Calculated properties

r2SCAN predicts that Ge [I4/mmm] has an electronic density of states near the Fermi level (within about 0.2 eV) of 0.440 states/eV per atom and a Fermi-surface average of vF of 16.59 10⁵ m/s.
r2SCAN predicts that Ca4SSe3 [P4/mmm] has a computed Eg (direct) of 2.544 eV.
SOGGA gives WRh3 [P63/mmc] (remark: without LO-TO splitting) a highest-frequency Γ mode without LO–TO splitting of 259 cm^-1.
HSE06 predicts that Mn4GaAl [Cmmm] has a cell volume per atom of 11.3 Å^3/atom.
HSE06 predicts that MoNi5 [Cmmm] (at 4 GPa) has a frequency of the lowest Γ-point optical mode (negative values denote imaginary frequencies) of 167.6 cm^-1.
In experiments on MnPt (ordered), the ordered moment is 4.3 μB (for Mn, neutron diffraction). OFR2 gives MnPt [Pmma] an electronic density of states near the Fermi level (within about 0.4 eV) of 0.475 states/eV per atom and a largest local magnetic moment (spin contribution) of 3.806 μ_B.
r2SCAN gives CaZn3Al4 [P4/mmm] a computed VBM–CBM gap of 0.00 eV.
PBEsol gives SrCa2NSb [P4/mmm] (remark: without LO-TO splitting) a highest-frequency Γ mode without LO–TO splitting of 315 cm^-1.